CHGNet 0.3.0 (machine-learned potential) run on VNbO4 (P-421m), -0.8% biaxial strain in the (110) plane finished: total energy per atom referenced to zero strain = 1.667 meV atom⁻¹, average in-plane normal stress (+ tensile, − compressive) = -3.036 GPa